ωB97X-D3(BJ) gives gaseous NiH(iPr-amd) (name: (N,N'-diisopropylacetamidinato)hydridonickel) a Ni(center)–H(ligand) distance of 1.547 Å, a min. Ni-N distance (centre to ligand) of 1.957 Å, a longest Ni–N distance from the central atom to a ligand of 2.022 Å, a smallest H–Ni–N bond angle of 120 deg, a maximum H–Ni–N valence angle of 151 deg and an angle N-Ni-N of 67 deg.